First-principles data

| Formula | System | Theory | Remark | Energy of segregation from the middle of the film (negative if exothermic) [eV per Gd] |
|---|---|---|---|---|
| isolated slab with 6 metal-atom layers built from bulk P21/c ZrO2 in the (001) orientation | dopants in the second cation layer: 2 Gd for Zr and 1 O vacancy in a bare 2×1 cell of 54 Å² | PBEsol on r²SCAN+rVV10 geometries | the same calculation in r2SCAN+rVV10 missed its lab check; includes a lasting rearrangement of the host; includes the doped film's leaving its phase with the dopants in the middle | -0.254 |